SevenNet-l3i5+D3(BJ) (machine-learned potential) run on Ga2Al2NP3 (P3m1), (11-20) surface plane, thickness t = 3.7 Å finished: surface energy = 0.6 J/m²